tetragonal Ga4AuAg2Sr in I4/mmm | r²SCAN (remark: doubtful: it includes the strain energy of another functional's geometry) | E_mix (ref. SrAg3Ga4 and SrAu3Ga4, both P4/mmm): -2.224 meV atom⁻¹